Simulation summary

## CaCd₅As₄ (P3̄m1, no. 164)
PET-MAD-S 1.6 (machine-learned potential) results
formation energy per atom: -0.43 eV per atom

## W₂Pt₃ (I4/mmm, no. 139)
RPA@r²SCAN results
formation energy per atom: -0.24 eV per atom

## MnNi3Pd (I4mm)
MACE-MPA-0 (machine-learned potential) results
formation energy per atom: 0.00 eV per atom

## Pd6IrPt (P4/mmm)
SevenNet-l3i5 (machine-learned potential) results
formation energy per atom: 0.05 eV per atom

## Pb7S5Se2 (R-3m)
PET-OMat-S (machine-learned potential) results
formation energy per atom: -0.55 eV per atom

## CsHg (P-1)
LDA results
remark: doubtful: it includes the strain energy of another functional's geometry
formation energy per atom: -0.21 eV per atom

## K3AlF6 (I4/m)
PBEsol results
formation energy per atom: -3.18 eV per atom
experimental value: K3AlF6 (I41/a): formation enthalpy -3358.1 kJ/mol

## Ba₂BiSbO₆ (C2/m, no. 12)
SevenNet-l3i5 (machine-learned potential) results
formation energy per atom: -2.04 eV per atom